DFT results

| Compound | Symmetry | Method | Remark | Result |
|---|---|---|---|---|
| Ni$_{3}$P | Pnma | DFT (r2SCAN) | - | D(E$_{F}$) 0.56 per eV per atom |
| Ni$_{2}$ScB$_{2}$ | C2/c | DFT (r2SCAN) | - | reflectivity (450 nm) 44 %; reflectivity (550 nm) 49 %; reflectivity (633 nm) 51 %; reflectivity (650 nm) 51 % |
| Pd$_{2}$IrNb$_{2}$ | Immm | DFT (r2SCAN) | - | imaginary dielectric function ε$_{2}$ (interband only) at 3 eV 23; imaginary dielectric function ε$_{2}$ (interband only) at 5 eV 12 |
| SnPdIrMg | F$\bar{4}$3m | DFT (r2SCAN) | elastically unstable | volumetric mass density 11.3 g/cc |
| Tl$_{3}$B$_{12}$H$_{12}$Cl | R$\bar{3}$m | r²SCAN shifted to the HSE06 gap | - | static index of refraction (electronic only) 2.02; ion-clamped dielectric constant 4.06; refractive index at 589 nm 2.07; static electronic birefringence 0.011; birefringence at 589 nm 0.012; Abbe value 27 |
| TaInS$_{2}$ | P$\bar{6}$m2 | DFT (r2SCAN) | - | imaginary dielectric function ε$_{2}$ (interband only) at 0.5 eV 45; imaginary dielectric function ε$_{2}$ (interband only) at 0.75 eV 39; imaginary dielectric function ε$_{2}$ (interband only) at 1 eV 33; imaginary dielectric function ε$_{2}$ (interband only) at 1.25 eV 12; imaginary dielectric function ε$_{2}$ (interband only) at 1.5 eV 5.6; imaginary dielectric function ε$_{2}$ (interband only) at 2 eV 10 |
| CsFe3(SeO3)2F6 | P-3m1 | r²SCAN+U | - | magnetization M 0.28 μ_B/atom |
| Pb4HgSe5 | I4/mmm | r²SCAN+rVV10 | - | shortest Hg–Se bond length 2.79 Å; shortest Pb–Se bond length 2.89 Å |